silver antimonate (Pmma) (gap: HSE06, wavelength: 589, thickness: 500) was studied in r²SCAN with independent particles and HSE06's gap, where absorption reaches 1 per μm (remark: by direct transitions alone, 0.44 eV above the indirect gap), where its photon energy at which absorption reaches 1 per μm equals 2.01 eV.